crystal; symmetry; theory; remark; ΔH_mix relative to Pb2CdSSe2 (Imm2) and Pb2CdTeSe2 (Imm2) [meV/atom]
Pb4Cd2TeSSe4; C2; PBEsol; doubtful: it relaxed to a cell whose proportions differ from the given one's by over 8%; 0.447